## pyrite-type RuS2 [Pa-3]
HSE06 results
calculated band gap E_g: 1.7 eV
lab value: band gap 1.25 eV (pyrite, n-type)

## PbAl2Te4 [P4/nbm]
HSEsol results
calculated band gap E_g: 1.4 eV

## strontium orthoarsenate [R-3c], nonmagnetic calculation
r2SCAN results
calculated band gap E_g: 5.0 eV

## cubic disodium sulfide
HSE06 results
calculated band gap E_g: 3.5 eV

## ordered Hg0.2Zn0.8S [R3m]
r²SCAN+rVV10 results
calculated band gap E_g: 1.3 eV

## Ca2La2O5 [Cmce]
HSE06 results
calculated band gap E_g: 5.0 eV

## thallous arsenate [P6_3]
HSE06 results
calculated band gap E_g: 3.4 eV

## Nb12O29 [C2/m]
HSE06 results
calculated band gap E_g: 0.0 eV

## SnCu2Se2S [Cmc2_1]
HSE06 results
calculated band gap E_g: 0.5 eV

## HfGeSe3 [R-3]
HSE06 results
calculated band gap E_g: 1.0 eV

## WDySrKO6 [F-43m]
HSE06 results
remark: 4f levels left out
calculated band gap E_g: 4.0 eV

## Ho3Te2Se2 [C2/m]
r²SCAN+rVV10 results
remark: 4f levels left out
calculated band gap E_g: 0.0 eV